{"compound": "the reactant complex of the gas-phase protolysis Hf(N(CH3)2)3Cp + CH3OH → Hf(N(CH3)2)2(CH3O)Cp + HN(CH3)2", "system": "singlet", "method": "ωB97M-V//ωB97X-D3(BJ)", "remark": "not checked against measurements", "enthalpy change from the free reactants at 298 K [kJ mol⁻¹]": -31.7}